Calculated properties

| Crystal | Symmetry | Case | Method | Work function [eV] |
|---|---|---|---|---|
| Sc2PtPdGa4 | Amm2 | (010) surface, 4.2 Å film | PBEsol | 4.32 |